Cu9Zn2Ge (P4/mmm) / vdW-DF3-opt2 / density of states within about 0.4 eV of the Fermi level: 0.292 states/eV per atom
ScNbRuRh (F-43m) / PBEsol / density of states within about 0.4 eV of the Fermi level: 0.791 states/eV per atom
Y4InS2 (P21/m), tin substitutional on indium, 1 in 4 / AM05 / density of states within about 0.4 eV of the Fermi level: 0.647 states/eV per atom
Pd3Cu5 (Cmmm) / LDA / density of states within about 0.4 eV of the Fermi level: 0.560 states/eV per atom